Computed values

Formula; Space group; Case; Functional; Remark; Result
P63/mmc NbSe2(0001)/I4/mcm CuAl2(101); -; -; r2SCAN+rVV10; -; "work of separation 1.27 J/m2; minimum interfacial distance 2.39 Å; contact potential difference (CPD) 1.12 eV"
Pna21 MgSiN2(010) covered by Fm-3m Au(111); -; -; r2SCAN+rVV10 with HSE06 band edges; this method failed a lab check: a barrier's change between two metals on one substrate; "n-type barrier height 3.29 eV; p-type barrier height 2.30 eV"
Er2RuIr; P4/mmm; (110) surface; r2SCAN meta-GGA; -; E_vac − EF 3.87 eV
tungsten ruthenium boride (W3RuB2); Fmm2; -; r2SCAN meta-GGA; -; atomic volume 11.9 A^3/atom
monolayer PtSeS stacked on monolayer Mo0.25W0.75Te2; -; -; r2SCAN+rVV10 with HSE06 band edges; this method failed a lab check: barrier for holes; valence band offset Ev(Mo0.25W0.75Te2) − Ev(PtSeS) 1.73 eV
In0.3125Ga0.6875As0.125Sb0.875–In0.25Al0.75As0.1875Sb0.8125 heterointerface, pseudomorphic on GaSb(001); -; -; HSE06 + spin-orbit coupling; -; "conduction band offset Ec(In0.25Al0.75As0.1875Sb0.8125) − Ec(In0.3125Ga0.6875As0.125Sb0.875) 0.715 eV; valence band offset Ev(In0.3125Ga0.6875As0.125Sb0.875) − Ev(In0.25Al0.75As0.1875Sb0.8125) 0.367 eV; computed bandgap of In0.3125Ga0.6875As0.125Sb0.875 0.333 eV; computed bandgap of In0.25Al0.75As0.1875Sb0.8125 1.42 eV"
P63mc AlN(0001)B covered by Pm-3m Sc3InN(111), coincidence cell 2; -; -; r2SCAN+rVV10 with HSE06 band edges; this method failed a lab check: a barrier's change between two metals on one substrate; "n-type barrier height 1.29 eV; p-type barrier height 4.36 eV"
Pm-3m CuAu3(110)/F-43m AlAs(110); -; -; r2SCAN+rVV10; -; "minimum interfacial distance 2.55 Å; interface dipole (ID) 0.00659 eV"